Q: What does G0W0 with spin-orbit coupling give for monoclinic AlGaTeSe$_{2}$ (Cc, no. 9)?
A: The theoretical electronic band gap is 1.80 eV.

Q: What does r²SCAN give for monoclinic Mo$_{3}$B$_{4}$O$_{15}$ (Pm, no. 6)?
A: The theoretical electronic band gap is 2.67 eV.

Task: estimate the r²SCAN+U+rVV10 result for BiCoGeO5 (C2/c).
Answer: theoretical electronic band gap 1.56 eV

Q: What does HSE give for tetragonal AlY$_{3}$H$_{4}$ (P4/mmm, no. 123)?
A: The theoretical electronic band gap is 0.00 eV.